DFT results

1. HfSnS3Se (Pm): evGW@r2SCAN theoretical band gap 1.14 eV
2. tetragonal As₂La₂O₂PdZn (P4̄m2): HLE17 theoretical band gap 0.00 eV
3. tetragonal CrFeIr₂ (I4̄m2): r²SCAN density of states within about 0.2 eV of the Fermi energy 0.966 states/eV per atom, mean Fermi speed 3.131 10⁵ m/s, DOS spin polarization near E_F 28.81 %, maximum atom-resolved spin moment 2.921 μB
4. monoclinic N₄TaV₂Zr (P2/m): HSE06 theoretical band gap 0.00 eV